Computed values

According to SG4, a neutral O interstitial (O_i) in Ca2Ag4ZnAl3 in P-4m2, tetragonal (supercell of 30 atoms) has a DOS near EF (about ±0.4 eV) of 0.443 states/eV per atom.